DFT-r2SCAN predicts that In_W (site 1 of 2) in MoN2W (P3m1, no. 156) (substituted fraction x = 1/8) (remark: doubtful: it includes the strain energy of another functional's geometry) has an energy of substitution of 3.20 eV. DFT-PBEsol predicts that Bi2In2Ni3 (C2/m, no. 12) has a V/N of 19.0 A^3/atom. r2SCAN+rVV10 predicts that MoSe2Te2W (P-6m2, no. 187) (at a (0001) biaxial strain of -0.75%, indices referred to the ordered structure's axes) has a calculated widest band gap in the vicinity of the Fermi level of 0.660 eV and a calculated HOMO-LUMO gap of 0.660 eV. DFT-PBE predicts that a (100) film of Si2TiZr (slab thickness of about 8 Å, surface indexed in the ordered cell) has a workfunction of 3.71 eV. DFT-HSE06 predicts that neutral V_N (site 3 of 6) in Al2InN3 (P3m1, no. 156) (48-atom simulation cell) (remark: doubtful) has a total spin moment per cell of 0.500 Bohr magnetons and a highest spin moment of any atom of 0.061 Bohr magnetons. vdW-DF-cx gives AgCr2KO8Rb2 (P-3m1, no. 164) (remark: doubtful) a m_h* (harmonic average over directions) of 4.746 m₀. DFT (LDA) gives Cu3In2AlO6 (C2/m) a calculated band-gap energy of 0.62 eV. DFT (LDA) gives a neutral S vacancy in a sheet of Ge2SSe (32-atom cell) (remark: doubtful) an electron affinity of 3.91 eV. DFT-PBE gives AsNbO10Sb2 (Amm2, no. 38) a m_h* (harmonic average over directions) of 1.859 m₀ and a maximum zone-centre vibrational frequency of the computational cell of 907.3 cm⁻¹. rSCAN gives CeAl2 (Fd-3m) an electronic density of states near the Fermi level (within about 0.4 eV) of 1.718 states/eV per atom, a spin polarization near the Fermi level of 60.47 % and a highest spin moment of any atom of 0.691 Bohr magnetons. When it is measured, the ordered moment is 0.63 μB (for Ce, average ordered moment, modulated structure). PBE+D2 gives C_N (next to 6 Sc) in AlN6Sc5 (C2/m, no. 12) (substituted fraction x = 1/12) (remark: doubtful: it includes the strain energy of another functional's geometry) an energy of substitution of 4.01 eV. DFT-PBE predicts that the NbP2Ta(010) surface (Imm2, no. 44) (8.4-Å-thick slab) has a workfunction of 4.73 eV. DFT-PBEsol predicts that the Ga2NP(100) surface (Pmn21, no. 31) (7.0-Å-thick slab) has a VBM depth below vacuum of 5.62 eV. MACE-MPA-0+D3(BJ) (machine-learned potential) predicts that the Al4As5Ga(100) surface (I-4, no. 82) (9.0-Å-thick slab) has a surface energy per unit area of 1.33 J/m2. DFT-PBEsol gives neutral Sb_Se (next to 1 Bi and 5 Sb) in a sheet of BiSb3Se2Te4 (20-atom simulation cell) (remark: doubtful) a total spin moment per cell of 0.329 Bohr magnetons and a highest spin moment of any atom of 0.037 Bohr magnetons. DFT-PBEsol gives Nb_Ta (site 1 of 2) in LuO8Ta2Y (C2, no. 5) (substituted fraction x = 1/4) a calculated widest band gap in the vicinity of the Fermi level of 3.647 eV and a calculated HOMO-LUMO gap of 3.647 eV. DFT-PBE predicts that a neutral O vacancy (site 2 of 4) in CsInMoWO8 (P3m1) (36-atom cell, from the pure elements) has an energy of formation of 4.62 eV. DFT-PBE gives the BaCClNS(010) surface (P21/m, no. 11) (9.3-Å-thick slab) a VBM depth below vacuum of 5.78 eV. DFT-PBEsol gives Bi_Cd in CdAl2S4 (cadmium aluminum sulfide) (I41/amd, no. 141) (substituted fraction x = 1/4) a lattice parameter a of 7.304 Å, a lattice parameter c of 10.40 Å, an average distance from the dopant site to its 4 nearest neighbors of 2.638 Å and a change in cell volume per atom of 2.889 %. PBE+D3(BJ) gives a sheet of Sb2SeTe2 (R3m, no. 160) (layer count 1) a cleavage energy E_cl of 0.48 J/m2. DFT-PBE gives the (11-20) surface of Cd2PI (P3m1) (6.5 Å film) an electron affinity of 3.75 eV. PBEsol+D3 gives a (10-10) slab of GaN (gallium(III) nitride) (11.0-Å-thick slab) a VBM depth below vacuum of 5.90 eV. Experimentally, GaN (P63mc) has an ionisation energy of 7.5 eV (p-type; sum of electron affinity and band gap). DFT-PBEsol gives a (110) film of MgIn (about 9 Å thick ({100} on the underlying cubic axes)) a workfunction of 4.00 eV. DFT-PBE gives As substituting for P in SrIrP (P213) (12.5% As) an electronic density of states near the Fermi level (within about 0.4 eV) of 0.250 states/eV per atom.